Calculated properties

wurtzite GaN with Sc on 33.3% of the cation sites, (0001) film at -1% biaxial strain, one quasi-random Ga32Sc16N48 cell, uniform polarization reversal through the layered hexagonal structure; r2SCAN; spontaneous polarization (half the charge switched along c): 121.6 μC/cm²
wz-GaN, stress-free, uniform polarization reversal through the layered hexagonal structure; r2SCAN+rVV10; spontaneous polarization (half the charge switched along c): 134.2 μC/cm²; mean travel of the anions relative to the cations: 1.276 Å; effective charge of an anion over its travel: -2.97 e
wurtzite-type GaN with scandium substituted on 8.33% of the cation sites, stress-free, one quasi-random Ga44Sc4N48 cell, uniform polarization reversal through the layered hexagonal structure; LDA; spontaneous polarization (half the charge switched along c): 132.8 μC/cm²
wurtzite-type Al<sub>0.75</sub>Sc<sub>0.25</sub>N with gallium substituted on 16.7% of the cation sites, (0001) film at 0% biaxial strain, one quasi-random Al28Sc12Ga8N48 cell, uniform polarization reversal through the layered hexagonal structure; r2SCAN+rVV10; spontaneous polarization (half the charge switched along c): 119.2 μC/cm²; mean travel of the anions relative to the cations: 1.130 Å; effective charge of an anion over its travel: -3.00 e
polar orthorhombic (Pca21) HfO2 with Y on 6.25% of the cation sites and compensating vacancies on 1.56% of the O sites, with the dopants filling adjacent cation planes in turn, normal to the polar phase's b axis, stress-free, Hf30Y2O63 cell, uniform polarization reversal through the tetragonal structure; r2SCAN; spontaneous polarization (half the charge switched along c): 47.4 μC/cm²
wurtzite-type Al<sub>0.83</sub>Sc<sub>0.17</sub>N with yttrium substituted on 8.33% of the cation sites, stress-free, one quasi-random Al36Sc8Y4N48 cell, uniform polarization reversal through the layered hexagonal structure; r2SCAN; spontaneous polarization (half the charge switched along c): 115.1 μC/cm²
wurtzite-type Al<sub>0.75</sub>Sc<sub>0.25</sub>N with yttrium substituted on 12.5% of the cation sites, stress-free, one quasi-random Al30Sc12Y6N48 cell, uniform polarization reversal through the layered hexagonal structure; r2SCAN+rVV10; spontaneous polarization (half the charge switched along c): 103.1 μC/cm²; mean travel of the anions relative to the cations: 1.022 Å; effective charge of an anion over its travel: -3.03 e
w-AlN with 6.25% O on the anion sublattice and 2.08% compensating vacancies on the cation sublattice, stress-free, Al47N45O3 cell, uniform polarization reversal through the layered hexagonal structure; LDA; spontaneous polarization (half the charge switched along c): 131.7 μC/cm²
wurtzite AlN with Gd on 16.7% of the cation sites, (0001) film at +2% biaxial strain, one quasi-random Al40Gd8N48 cell, uniform polarization reversal through the layered hexagonal structure; r2SCAN; spontaneous polarization (half the charge switched along c): 111.5 μC/cm²
wurtzite AlN with Y on 8.33% of the cation sites, with the dopants confined to every second basal plane, stress-free, Al44Y4N48 cell, uniform polarization reversal through the layered hexagonal structure; LDA; spontaneous polarization (half the charge switched along c): 128.2 μC/cm²
wurtzite-type GaN with gadolinium substituted on 8.33% of the cation sites, (0001) film at +1% biaxial strain, one quasi-random Ga44Gd4N48 cell, uniform polarization reversal through the layered hexagonal structure; r2SCAN; spontaneous polarization (half the charge switched along c): 122.6 μC/cm²
wurtzite-type GaN with boron substituted on 6.25% of the cation sites, stress-free, one quasi-random Ga45B3N48 cell, uniform polarization reversal through the layered hexagonal structure; PBEsol; spontaneous polarization (half the charge switched along c): 137.2 μC/cm²